Simulation summary

Crystal, Symmetry, Method, Result, observed
BeHgS2, P-4m2, r2SCAN shifted to the HSE06 gap, refractive index at long wavelengths 2.54; electronic permittivity 6.45; refractive index at 589 nm 2.82; birefringence at long wavelengths 0.157; birefringence at 589 nm 0.021; onset of direct absorption at 1 per μm 2.12 eV, -
Tl3PbNi2F9, P-3m1, r2SCAN+U shifted to the HSE06 gap, refractive index at long wavelengths 1.85; electronic permittivity 3.41; refractive index at 589 nm 1.89; birefringence at long wavelengths 0.002; birefringence at 589 nm 0.001; Abbe number 30, -
CsPaB2O6, Pmn21, r2SCAN shifted to the HSE06 gap, refractive index at long wavelengths 1.68; electronic permittivity 2.81; refractive index at 589 nm 1.70; birefringence at long wavelengths 0.026; birefringence at 589 nm 0.029; Abbe number 45, -
Pt2ZrMgSb2, I-42d, r2SCAN shifted to the HSE06 gap, refractive index at long wavelengths 4.21; electronic permittivity 17.7; refractive index at 589 nm 4.88; birefringence at long wavelengths 0.056; birefringence at 589 nm 0.022; onset of direct absorption at 1 per μm 0.73 eV, -
MnAsO4, P21/c, r2SCAN+U shifted to the HSE06 gap, refractive index at long wavelengths 1.95; electronic permittivity 3.81; refractive index at 589 nm 2.02; birefringence at long wavelengths 0.087; birefringence at 589 nm 0.093; Abbe number 16, -
BaHI, P4/nmm, r2SCAN+rVV10 shifted to the HSE06 gap, refractive index at long wavelengths 2.05; electronic permittivity 4.22; refractive index at 589 nm 2.12; birefringence at long wavelengths 0.001; birefringence at 589 nm 0.003; Abbe number 22, -
VNbO4, C2, r2SCAN+U shifted to the HSE06 gap, refractive index at long wavelengths 2.39; electronic permittivity 5.69; refractive index at 589 nm 2.61; birefringence at long wavelengths 0.265; birefringence at 589 nm 0.490; onset of direct absorption at 1 per μm 1.13 eV, -
Ca2Nb2O7 (calcium pyroniobate), Cmc21, r2SCAN shifted to the HSE06 gap, refractive index at long wavelengths 2.06; electronic permittivity 4.26; refractive index at 589 nm 2.12; birefringence at long wavelengths 0.028; birefringence at 589 nm 0.027; Abbe number 29, "Ca2Nb2O7 (P21): refractive index = 2.17 (single crystal, greatest principal value)"